Computed values

compound  system  method  remark  upper temperature limit of the ALD window (scanned from 50 to 400 °C) [°C]
thermal ALD of Ir on Ir(100) using Ir(EtCp)(CHD) and O2  doses: 10 Pa for 2 s then 100 Pa for 10 s, with 5 s purges, chd: 1,3-cyclohexadiene  a mean-field microkinetic model on r²SCAN+rVV10//rev-vdW-DF2 (worse than guessing on published processes)  this model missed its lab check; the model has no sink for the precursor's carbon, so any that stays limits growth; no sign that the precursor is stable  400
thermal ALD of Ni on Ni(111) from Ni(CO)4, then O2, then NH3  doses: 10 Pa for 2 s then 100 Pa for 10 s then 100 Pa for 10 s, with 5 s purges  a mean-field microkinetic model on optB88-vdW//rev-vdW-DF2 (worse than guessing on published processes)  this model missed its lab check; the model has no sink for the precursor's carbon, so any that stays limits growth; no sign that the precursor is stable; saturation is unsure, as dense layers rebuild the surface  50